First-principles data

hydroxylated α-cristobalite SiO2(101) (single silanols, 4.9 OH/nm²), band of the O-H stretch of OH bonded to Hf and Si (one mode per cell) at the reacting site after the step O-HfCl3* + MeNH2 → O-HfCl2(NHMe)* + HCl (earlier: HfCl4 binds at O-H and loses Cl as HCl), 1.6 nm² supercell by DFT-PBEsol (remark: another conformer than in r2SCAN+rVV10; the product may have lower forms) -> mean length of the bonds involved in the stretch 0.984 Å